First-principles data

We ran HSE on Bi6 O20 Sr1 V4 [P$\bar{1}$] and found that its calculated least direct gap is 4.14 eV.
When Hg1 I3 Li1 [Cmc2$_{1}$] is calculated with HSE06+D3, the calculated least direct gap is 2.69 eV, the density is 5.98 g/cm³ and the energy above competing phases is 9 meV/atom.